Simulation summary

With PBEsol ΔSCF on r2SCAN+rVV10 geometries, we obtain for a surface Ir atom (bonded to 9 Ir, and to C and Al of the adsorbate; 1.0 Å below the adsorbate-free surface's top heavy atom) beside reacted AlEt3 (split into C4H10Al (on Ir and O) and C2H5 (on O)) on Ir(111)-(2×2) with 0.25 ML of O in fcc sites (coverage 0.98 per nm²) (remark: its lab check passed, but had no case like this; other products may be lower) an Ir 4f7/2 core-level binding energy (CLBE, Fermi-level reference, aligned to one measured peak) of 60.40 eV and an Ir 4f7/2 binding energy shift relative to the substrate peak of -0.40 eV.